Computed values

strontium boride(1 1 0) (space group No. 221), thickness t = 11.8 Å by HSE06 => vacuum work function 5.01 eV; vs experimental value: SrB6 (Pm-3m): work function = 2.7 eV
LaIrSi3(1 0 0) (space group No. 107), thickness t = 8.5 Å by PBE => vacuum work function 4.03 eV
HfCoNiSi2(1 0 0) (space group No. 119), thickness t = 7.4 Å by RPBE => vacuum work function 4.08 eV
WC-type niobium(III) nitride(11-20) (space group No. 187), thickness t = 8.9 Å by LDA => vacuum work function 4.34 eV; vs experimental value: NbN (phase not stated): work function = 3.92 eV
SrLa, (11-20) film, about 12 Å thick by PBEsol => vacuum work function 2.59 eV
CrWMo2As4I4, sheet by LDA (remark: doubtful) => vacuum work function 3.54 eV
Mo2Cr(1 1 0) (space group No. 139), thickness t = 4.3 Å by rVV10 (remark: doubtful) => vacuum work function 4.70 eV
PdAuSn2(11-20) (space group No. 164), thickness t = 4.2 Å by PBE => vacuum work function 4.21 eV
hafnium(IV) sulfide, neutral vacancy on the Hf sublattice in a sheet, 36-site supercell by HSE06 (remark: doubtful: the step to a band edge, which was taken from another method's bands, may not hold here) => vacuum work function 6.67 eV
BiSbSe3, neutral vacancy on the Sb sublattice in a sheet, 35-site supercell by revTPSS => vacuum work function 5.73 eV
Mo3Sn, (0001) thin film, around 9 angstroms thick, outermost tin swapped out for silicon by PBEsol => vacuum work function 4.82 eV
NbW2(1 0 0) (space group No. 69), thickness t = 6.4 Å by r²SCAN => vacuum work function 4.10 eV
copper monoxide(1 0 1) (space group No. 131), thickness t = 7.5 Å by LDA => vacuum work function 5.68 eV; vs experimental value: CuO (C2/c): work function = 5.34 eV (photoemission)
TiCrC2(11-20) (space group No. 166), thickness t = 4.4 Å by LDA (remark: doubtful) => vacuum work function 4.60 eV
vanadium aluminium carbide MAX phase(11-20), thickness t = 7.2 Å by PBEsol => vacuum work function 3.85 eV
CoSBr (space group No. 59), nanosheet, 1-layer by rVV10 => vacuum work function 5.90 eV
calcium boride(1 1 0) (space group No. 221), thickness t = 14.7 Å by PBEsol => vacuum work function 5.09 eV; vs experimental value: CaB6 (Pm-3m): work function = 2.86 eV (thermionic emitter)
Fe2PtCo(1 1 0) (space group No. 47), thickness t = 8.5 Å by PBEsol => vacuum work function 4.97 eV
marcasite FeTe2 (space group Pnnm), (001) surface, 9.6 Å film by PBEsol (remark: doubtful) => vacuum work function 4.81 eV
TiNiSi2 (space group Pmn21), (100) surface, 7.6 Å film by revPBE => vacuum work function 4.20 eV
ZrRuN2 (space group R-3m), (11-20) surface, 10.0 Å film by PBE => vacuum work function 3.98 eV
elemental tantalum, (001) thin film, around 10 angstroms thick, outermost tantalum swapped out for tungsten by optB86b-vdW => vacuum work function 4.28 eV
NbCo2Al (space group P4/mmm), (110) surface, 7.8 Å film by LDA => vacuum work function 4.39 eV
rocksalt hafnium(III) nitride(0 0 1), thickness t = 4.5 Å by r2SCAN+D3(BJ)-ATM => vacuum work function 2.73 eV; vs experimental value: HfN (Fm-3m): work function = 3.7 eV
Mn2IrAu(1 1 0) (space group No. 123), thickness t = 4.0 Å by PBE (remark: not the ground state) => vacuum work function 4.39 eV
CuHFCl (space group No. 160), nanosheet, layer count 4 by r2SCAN+D3(BJ)-ATM (remark: doubtful) => vacuum work function 9.72 eV
rutile-type ruthenia(1 0 0), thickness t = 4.5 Å by PBEsol => vacuum work function 5.42 eV; vs experimental value: RuO2 (P42/mnm): work function = 4.9 eV
Zr2VCoH6(0 1 0) (space group No. 38), thickness t = 7.2 Å by PBE => vacuum work function 3.32 eV
elemental antimony, (0001) thin film, ~15 Å thick by LDA => vacuum work function 4.46 eV
PtPdSi(1 0 0) (space group No. 12), thickness t = 6.5 Å by r²SCAN => vacuum work function 4.64 eV
dicalcium cuprate(0 0 1) (space group No. 71), thickness t = 6.0 Å by PBEsol => vacuum work function 2.65 eV
Ge3S2Se3Te, sheet by PBE => vacuum work function 5.47 eV